Calculated properties

Cd6Te5Se in I222 by HSE06 (remark: doubtful: it includes the strain energy of another functional's geometry) -> E_mix (ref. CdTe and CdSe, both P3121) 6.041 meV atom⁻¹
Cd3TeSe2 in C2 by BEEF-vdW (remark: doubtful: it includes the strain energy of another functional's geometry) -> E_mix (ref. CdTe and CdSe, both P3121) 11.27 meV atom⁻¹